Calculated properties

1. wurtzite AlN in P63mc, Be on Al's site, charge 0, spin 1/2, about C3v symmetry, nucleus: Al with 4 N at 1.88 to 1.91 Å, 3.75 Å from the atom with the most spin, mean of 6 alike: PBEsol on HSE06 geometries quadrupole coupling eQVzz/h of ²⁷Al 2.52 MHz, net spin on the atom (in its Voronoi cell) 0.000 electrons